WSBr4 (space group P-1), on the lattice of WSCl4 by r²SCAN+D3(BJ) (remark: doubtful) → hole mass (harmonic mean over directions) 1.232 m_e
Cd2BiPO6 (space group Cmc21) by r²SCAN (remark: doubtful) → hole mass (harmonic mean over directions) 4.031 m_e
C3H7PO2 (space group P-1), under 1 GPa pressure by LDA → hole mass (harmonic mean over directions) 2.143 m_e
MgBeZn2Se4 (space group Ama2) by r²SCAN → hole mass (harmonic mean over directions) 0.377 m_e, energy relative to the I-42m order 11.21 meV/atom
C2H7N3O2 (space group P-1), under 3 GPa pressure by rev-vdW-DF2 (remark: doubtful) → hole mass (harmonic mean over directions) 2.877 m_e
LaGdGeN2O2 (space group P3m1) by GGA-PBEsol → hole mass (harmonic mean over directions) 2.256 m_e, largest spin moment on one atom 6.778 μB
Tl2SnCl6 (space group Fm-3m), -0.75% biaxial strain in the (001) plane by GGA-PBEsol (remark: doubtful) → hole mass (harmonic mean over directions) 1.388 m_e
C4H5N3O5 (space group P-1) by rVV10 (remark: doubtful) → hole mass (harmonic mean over directions) 3.529 m_e